DFT results

compound & space group & system & method & remark & result \\
\hline
stannite-type Cu2CdSnTe4 & - & Zn_Cd, 1 out of 4 & HSE06 & - & computed highest occupied to lowest unoccupied eigenvalue gap 0.632 eV \\
trigonal Mn2Co3Ge(10-10) surface & P-3m1, no. 164 & 10.4 Å slab & HSE06 & doubtful: it includes the strain energy of another functional's geometry & surface formation energy 1.92 J m-2 \\
cubic Rb2SeCl6 & Fm-3m, no. 225 & Cl_Se^{×}, 36 atoms/cell & r2SCAN & - & mean radial shift ⟨Δr⟩ of the defect's first neighbours (negative if inward) 0.057 angstrom; greatest distance moved by any host atom 0.395 angstrom \\
TiIn3Al4N8 & P3m1 & - & PBEsol & - & formation energy -0.82 eV per atom \\
tetragonal Sc2CrPt9 & P4/mmm, no. 123 & B_i^{×}, pure-element reservoirs, 24-atom supercell & MACE-MPA-0 (machine-learned potential) & - & formation energy 0.03 eV \\
ZrPdSi & Pnma & In substituting for Pd, 1 in 8 & HSE06 & - & computed highest occupied to lowest unoccupied eigenvalue gap 0.000 eV \\
cubic Cr2GaSe4 & Fd-3m, no. 227 & Ga_Se^{×}, 28 atoms/cell & PBEsol+DMFT & - & long-time d-shell moment in the paramagnet (maximum over sites) 3.803 μB; largest instantaneous d-shell moment m_inst 3.953 μB \\
monoclinic ZrCl2I2 & P2/c, no. 13 & - & r2SCAN+D3(BJ) & - & a-axis lattice constant 6.439 angstrom; cell parameter along the b axis 8.898 angstrom; lattice parameter c 6.232 angstrom \\
hexagonal Mn4ZnGaC2(11-20) surface & P-6m2, no. 187 & 4.3 Å slab & PBEsol & - & magnetization M 1.09 μ_B/atom \\
orthorhombic VCr2 & Cmcm, no. 63 & - & PBEsol & - & mean atomic volume 11.6 Å^3/atom \\
rhombohedral In2Ga3Al3As8 & R3m, no. 160 & - & HSE06 & doubtful: it includes the strain energy of another functional's geometry & formation energy -0.49 eV per atom \\
Pd2AgCu3 & - & (101)-oriented film, ~8 Å thick ({310} of the parent cubic lattice), outermost Cu replaced by Au & LDA & - & D(E) averaged from about 0.2 eV below to about 0.2 eV above E_F 0.367 states/eV per atom \\